Ta2Nb5V5 (space group P2/c), 2 + 2 superlattice / DFT (r2SCAN) / average distance d_avg from V to the 8 nearest atoms 2.701 Å / average distance d_avg from Nb to the 8 nearest atoms 2.810 Å